DFT results

LAK gives Sr_i (q = 0) in SrCrF4 in I4/mcm (24-atom cell, from the pure elements) (remark: doubtful: it includes the strain energy of another functional's geometry) an E_form of 1.76 eV.
DFT (PBEsol) gives Hf_Mo (q = 0) in HfTiMoSi6 in P2 (36-atom cell, from the pure elements) an E_form of 0.08 eV.